crystal	space group	theory	remark	result
alpha-La2S3	-	r2SCAN with spin–orbit coupling	The undoped crystal's own electrons and holes change the coefficient by 10 μV/K or more up to 10¹⁸ per cm³ at 900 K, and the second set's often at heavier doping and lower temperature too. Those values hang on the gap, and on giving electrons and holes the same relaxation time. r2SCAN usually makes a gap too narrow. HSE06 gives these bands a gap of 1.68 eV	undoped conductivity over relaxation time (600 K) 2.2e-05 ×10¹⁸ per Ω m s
hexagonal Mg3BN3	No. 194	r2SCAN with spin–orbit coupling	-	undoped conductivity over relaxation time (900 K) 0.00014 ×10¹⁸ per Ω m s
triclinic Sr5Mo2N7	No. 2	HSE06 with spin–orbit coupling	-	undoped conductivity over relaxation time (best conducting, 900 K) 1.9e-05 ×10¹⁸ per Ω m s; undoped conductivity over relaxation time (second, 900 K) 1.7e-05 ×10¹⁸ per Ω m s; undoped conductivity over relaxation time (third, 900 K) 1.3e-05 ×10¹⁸ per Ω m s
rhombohedral CdIn4P4Se	No. 160	HSE06 with spin–orbit coupling	-	undoped conductivity over relaxation time (600 K) 2.1e-05 ×10¹⁸ per Ω m s
monoclinic ordered SnTe0.25S0.75	No. 6	HSE06 with spin–orbit coupling	-	undoped conductivity over relaxation time (best conducting, 300 K) 9e-06 ×10¹⁸ per Ω m s; undoped conductivity over relaxation time (second, 300 K) 8.3e-06 ×10¹⁸ per Ω m s
monoclinic BaNi2S4	No. 11	HSE06 with spin–orbit coupling	-	undoped conductivity over relaxation time (best conducting, 900 K) 8.2e-05 ×10¹⁸ per Ω m s; undoped conductivity over relaxation time (second, 900 K) 4e-05 ×10¹⁸ per Ω m s; undoped conductivity over relaxation time (third, 900 K) 3.5e-05 ×10¹⁸ per Ω m s
triclinic PtSi3P2	No. 1	r2SCAN with spin–orbit coupling	The undoped crystal's own electrons and holes change the coefficient by 10 μV/K or more up to 10¹⁹ per cm³ at 900 K, and the second set's often at heavier doping and lower temperature too. Those values hang on the gap, and on giving electrons and holes the same relaxation time. r2SCAN usually makes a gap too narrow. HSE06 gives these bands a gap of 1.00 eV	undoped conductivity over relaxation time (third, 300 K) 7.9e-07 ×10¹⁸ per Ω m s
orthorhombic Li2UO4	No. 62	r2SCAN with spin–orbit coupling	-	undoped conductivity over relaxation time (900 K) 8.2e-05 ×10¹⁸ per Ω m s
Ba8In8O19	Cm	r2SCAN with spin–orbit coupling	The holes are so heavy that they may hop rather than move in bands, which the calculation assumes	undoped conductivity over relaxation time (900 K) 9e-05 ×10¹⁸ per Ω m s
monoclinic Ge4SiS6	No. 9	HSE06 with spin–orbit coupling	-	undoped conductivity over relaxation time (best conducting, 900 K) 2.1e-05 ×10¹⁸ per Ω m s; undoped conductivity over relaxation time (second, 900 K) 9.2e-06 ×10¹⁸ per Ω m s; undoped conductivity over relaxation time (third, 900 K) 7.6e-06 ×10¹⁸ per Ω m s
tetragonal BaMgAsF	No. 129	r2SCAN with spin–orbit coupling	-	undoped conductivity over relaxation time (900 K) 6.1e-05 ×10¹⁸ per Ω m s
monoclinic In2HfS3	No. 11	HSE06 with spin–orbit coupling	-	undoped conductivity over relaxation time (third, 900 K) 1.0 ×10¹⁸ per Ω m s